Simulation summary

Q: What does HSE06 on r2SCAN geometries give for an H atom (neighbours Ga at 1.62 Å (which has 3 O), In at 2.19 Å (3 O); nearest O at 2.70 and 2.83 Å) at an O vacancy holding one H (charge 0; as H on metal; the missing O was bonded to 1 In, 1 Ga and 1 Zn; nearest metals In at 1.8 Å, Zn at 2.0 Å, Ga at 2.3 Å, In at 3.7 Å and Zn at 4.1 Å) in amorphous InGaZnO4 with a low mass density of 4.75 g cm⁻³ (remark: not checked against measurements; a learned potential made the glass; this form is never the stable one in HSE06)?
A: The A_iso(¹H) is 103 MHz, the principal hyperfine parameter A_ii of ¹H (smallest in magnitude) is 92.0 MHz, the middle eigenvalue of the ¹H hyperfine matrix (ordered by magnitude) is 93.0 MHz and the principal hyperfine parameter A_ii of ¹H (largest in magnitude) is 124 MHz.